Calculated properties

We ran optB88-vdW on ordered Ba0.5Sr0.5C2 [P-1, no. 2] (remark: doubtful: it includes the strain energy of another functional's geometry) and found that its ΔE_mix vs. C2/c BaC2 and C2/c SrC2 is 0.504 meV per atom.